Computed values

The Nb interstitial in silicon (charge +2, spin 3/2, about Td symmetry, nucleus: Nb with 10 Si at 2.49 to 2.79 Å, part of the defect and with the most spin) was studied in PBEsol on HSE06 geometries (remark: not checked against measurements; sensitive to the k-mesh), where its ⁹³Nb NQCC equals 0.00 MHz.